Within r2SCAN on HSE06 geometries, the Mo$_{Si}$ defect in Si (charge state -1, S = 1/2, approximately D$_{2d}$ symmetry) is found to have a net spin on all the Mo atoms of 1.04 electrons and a net spin on all the Si atoms of -0.04 electrons.